Simulation summary

crystal & symmetry & system & theory & remark & result \\
\hline
pair of neutral In and Hg atoms in vacuum & - & lowest-lying state found, rV(r)/(Z_1Z_2) in atomic units & scalar-relativistic r²SCAN & not checked against measurements & Coulomb screening function at an internuclear distance of 0.4 Å 0.0607; Coulomb screening function at an internuclear distance of 0.45 Å 0.0477; Coulomb screening function at an internuclear distance of 0.5 Å 0.0383; Coulomb screening function at an internuclear distance of 0.6 Å 0.0257; Coulomb screening function at an internuclear distance of 0.7 Å 0.0174; Coulomb screening function at an internuclear distance of 0.8 Å 0.0118 \\
amorphous Si$_3$N$_4$ surface with 4.3 NH$_2$ and 4.3 NH groups per nm² & - & F atom (bonded to Si of the surface) of reacted NF3 (split into N2 (with N from the slab, with no bond to the surface), 2 × F (on Si) and HF (with H from the slab, with no bond to the surface)), at a coverage of 0.86/nm² & HSE06 ΔSCF on r²SCAN+rVV10 geometries & not checked against measurements; one small patch, and a learned potential made the glass; the surface is metastable, as it has a lower form; other products may be lower & F 1s BE shift (reference: F attached to N in NF$_3$ vapor) -4.92 eV \\
elementary step cyclo[CH(SiCl)CHCHCHCH]_ads → Cp_ads + SiCl_ads at the cobalt/silicon-terminated CoSi(100) surface & - & - & rev-vdW-DF2 & this method missed its lab check & activation barrier relative to the adsorbed reactant 0.75 eV \\
pristine TiN(100) & - & reaction [C5H7O2]* + Ru(PhEt)(Et-chd) → [C5H7O2]Ru(PhEt)* + Et-chd (Ru(PhEt)(Et-chd) = (1-ethyl-1,4-cyclohexadiene)(ethylbenzene)ruthenium) at a full inhibitor layer of acetylacetone (enol) (bound by Hacac → C5H7O2* + ½ H2; 3.4 per nm²), less one molecule per cell,, surface cell area 1.78 nm² & optB88-vdW//r²SCAN+rVV10 & not checked against measurements; a higher saddle may lie on the way; from a constrained structure, not a true saddle; its electronic state is in doubt & activation barrier from the adsorbed state 2.25 eV \\
Al adatom on freestanding pristine h-BN monolayer, biaxially stretched by 6% & - & - & rev-vdW-DF2 on r²SCAN+rVV10 geometries & not checked against measurements & out-of-plane migration barrier through the layer from the landing site 2.84 eV \\
bare Rh(111) & - & C atom (in C4H9S; bonded to 2 H, C and S) of reacted BuSH (split into C4H9S (on Rh) and H (on Rh)), coverage 1.01 per nm² & r²SCAN+rVV10 & other products may be lower & d_C-H 1.09 Å; C-C bond distance 1.52 Å; d_C-S 1.85 Å; perpendicular height above the outermost heavy atom of the adsorbate-free substrate 3.4 Å \\
third transition state for Ge–O bond cleavage in GeCl(OH)$_2$-OGeH$_3$ (GeO$_2$ cluster model) by H$_3$PO$_4$ in water & - & 3 further explicit waters, etchant at 1 mol/L, associative path; at this point: Ge-O breaks & B3LYP-D4/C-PCM & - & distance between the central Ge and the leaving O 2.870 Å; magnitude of the imaginary wavenumber 62 cm^-1 \\
monoclinic HfO$_2$ & P2$_1$/c & (H$_{i}$–C$_{O}$) defect complex, charge 0, spin 1/2, on the O site with 3 Hf at a mean 2.08 Å, about C1 symmetry, nucleus: O with 3 Hf at 2.05 to 2.13 Å, 2.86 Å from the atom with the most spin & HSE & this charge is never the stable one & ¹⁷O HFC principal value A$_{ii}$ (lowest in magnitude) -6.93 MHz; intermediate-magnitude principal value of the ¹⁷O hyperfine tensor -7.09 MHz; principal component of A(¹⁷O) with the largest absolute value -22.0 MHz; A$_{iso}$^core(¹⁷O) 3.92 MHz \\
Ir & Fm$\bar{3}$m & unsupported 3.11-nm-thick nanosheet with (111) faces, made, slab of 14 atomic layers, ordered H adlayer (7.8 atoms/nm²) on the top surface & PBEsol on rescaled r²SCAN geometries & this method missed its lab check on elements' work functions & mean work function φ (upper and lower surfaces) 5.54 eV \\
Ti$_2$N & P4$_2$/mnm & neutral V$_{Ti}$ & RPBE on r²SCAN geometries & not checked against measurements & formation energy relative to bulk Ti 3.46 eV \\
lone ruthenium adatom on a pseudomorphic W monolayer film on Ta(110) & - & - & transition-state theory on r²SCAN+rVV10 & not checked against measurements; the added element's arrangement is assumed & rate constant k$_{hop}$(25 °C) per path, easiest direction 0.0066 s⁻¹; rate constant k$_{hop}$(100 °C) per path, easiest direction 4.7 s⁻¹; rate constant k$_{hop}$(250 °C) per path, easiest direction 8300 s⁻¹; rate constant k$_{hop}$(400 °C) per path, easiest direction 530000 s⁻¹ \\
otherwise H-covered Si(001)-2×1 & - & reaction Cl* + H* → HCl(g) (recombinative desorption) at facing atoms of two dimer rows (Ge-Cl and Ge-H), 2.36 nm² cell & r²SCAN+rVV10 & not checked against measurements; a state with two lone dangling bonds may have a lower, spin-polarized form & net reaction energy to the desorbed, separated products 2.44 eV \\
gaseous GeCl3(StBu)⁻ & - & doublet, anion of: (tert-butanethiolato)trichlorogermane & ωB97X-D3(BJ) & - & charge on the Ge atom from Hirshfeld population analysis (HPA) 0.22 e; least positive chlorine partial atomic charge (Hirshfeld) -0.34 e; most positive stockholder (Hirshfeld) charge of any Cl atom -0.26 e; Hirshfeld charge on the tert-butanethiolato ligand -0.28 e; integrated spin density on the Ge atom (Hirshfeld partitioning) 0.41; lowest Hirshfeld spin population among the chlorine atoms 0.07 \\
amorphous SiO$_2$ with 4.1×10¹⁴ OH/cm² & - & reaction Mo(CO)6 → Mo(CO)5* + CO at a full inhibitor layer of bis(dimethylamino)dimethylsilane (bound by SiMe2(NMe2)2 + H* → SiC4H12N* + C2H7N; 2.1 per nm²), supercell area 1.45 nm², p$_{gas}$ = 10 Pa & transition-state theory on r²SCAN+rVV10 & not checked against measurements; one patch of a glass that a learned potential made; the slab has a lower form; with estimated vibrations & log10(k$_{des}$/s⁻¹) of the gaseous product at 250 °C 12.8; log10 of the reaction probability at 250 °C -14.5 \\
diamond-cubic Ge & Fd$\bar{3}$m & Ti$_{Ge}$, ground-state configuration in each charge state & HSE & - & ε(0/-1) − E$_{VBM}$ at ΔV/V = -1.5% (hydrostatic) 0.381 eV; ε(0/-1) − E$_{VBM}$ at ΔV/V = +1.5% (hydrostatic) 0.346 eV; ε(0/-1) − E$_{VBM}$ at -2% (001) biaxial strain, lowest-energy orientation 0.236 eV; ε(0/-1) − E$_{VBM}$ at +2% (001) biaxial strain, lowest-energy orientation 0.116 eV; thermodynamic transition level (0/-1) relative to the valence band maximum, uniaxial stress along [110] giving -1% strain, energetically preferred orientation 0.290 eV; thermodynamic transition level (0/-1) relative to the valence band maximum, uniaxial stress along [110] giving +1% strain, energetically preferred orientation 0.306 eV \\
bare WC(0001), ending in W & - & reaction HfCl4 → HfCl3* + Cl*, supercell area 0.88 nm², p$_{gas}$ = 10 Pa & transition-state theory on rev-vdW-DF2//r²SCAN+rVV10 & this method missed its lab check on sticking probabilities; a higher saddle may lie on the way; a lower, reacted state exists; an upper limit; no saddle was found & log10 of the reaction probability at 250 °C 0.0 \\
conversion of Si(OH)(NH$_2$)$_2$(OSiH$_3$) and H$_2$O to Si(OH)$_2$(NH$_2$)$_2$ and SiH$_3$(OH) in an aqueous medium & - & 1 molar in pure water, molecules treated as undissociated, explicit solvent omitted & DLPNO-CCSD(T)/CBS//B3LYP-D4 plus ωB97M-V/SMD solvation & checked against only a few measurements & reaction Gibbs energy Δ$_r$G at 25 °C 8.4 kJ/mol \\
an O vacancy near the interface of amorphous Al2O3 on amorphous InGa3Zn2O8 & - & 2.6 Å into the amorphous InGa3Zn2O8 from interface 1 & TASK & one site in one model; shallow levels aren't counted; includes a wider rearrangement of the stack; a lower structure may be missing & thermodynamically stable charge state with E$_F$ at the valence band maximum of amorphous InGa$_3$Zn$_2$O$_8$ 2 e; equilibrium charge state at E$_F$ = E$_C$ in a-InGa$_3$Zn$_2$O$_8$ 0.00 e \\
gaseous Zr(OMe)2 & - & name: dimethoxozirconium & ωB97X-D3(BJ) & a ground state's spin is unsure & charge on the Zr atom from Hirshfeld population analysis (HPA) 0.41 e; q$_{Hirshfeld}$ per OCH₃ ligand -0.20 e \\
amorphous 4:2:3 indium-gallium-zinc oxide & - & O atom (bonded to 1 In and 3 Zn; 2.78 Å from the defect) at an O vacancy holding two H (charge 0; as two H on metals; the missing O was bonded to 3 In and 1 Zn; nearest metals Zn at 2.1 Å, In at 2.2 Å, In at 2.3 Å, In at 2.5 Å and Zn at 3.1 Å) & LAK on r²SCAN geometries & such values missed their lab check; a learned potential made the glass & NQCC C_Q for ¹⁷O 3.00 MHz \\
dissociative ionization of gaseous SnClBr into SnBr + Cl⁺ + 2 e⁻ by electron impact & - & - & B2GP-PLYP-D3(BJ)//ωB97X-D3(BJ) & not checked against measurements & reaction threshold energy from thermochemistry at 0 K 16.75 eV \\
bcc Mo(110) / Zr-terminated CrB-type ZrSi(010) junction & - & listed bottom to top, 12:6 surface-cell match, strain ≤ 1.7%, close-packed rows parallel & LAK + Landauer transport & the same calculation in r2SCAN missed its lab check on sharp joins of pure metals; an idealized interface & RA 4.15 fΩ m²; average electron reflection coefficient, incident from the bottom Mo 85.7 %; R̄ for electrons incident from the upper ZrSi 45.3 %; Landauer conductance per unit area 0.1577 ×10¹⁵ S/m² \\
hydroxylated (0001) slab of hexagonal La$_2$O$_3$ (OH coverage: 10.0 nm⁻²) & - & C atom (in C3H9Si; bonded to 3 H and Si; one of 3 alike) of the adsorbed product of the step O-H* + SiMe3(NMe2) → O-SiMe3* + HNMe2, at a coverage of 0.83/nm² & PBEsol ΔSCF on r²SCAN+rVV10 geometries & its lab check passed, but had no case like this; one of several forms of this termination; the surface is metastable, as it has a lower form; the product may have lower forms; a little less sure, as it converged slowly & E$_B$(C 1s) (adsorbate-free surface E$_{vac}$ = 0, calibrated to one experimental line) 288.15 eV \\
clean (110) facet of Mo & - & reaction Hthd → thd* + H* (by O-H scission; Hthd = 2,2,6,6-tetramethyl-3,5-heptanedione (enol)), surface cell area 1.54 nm² & r²SCAN+rVV10 & not checked against measurements & reaction energy from the separated reactants to the adsorbed products -4.59 eV \\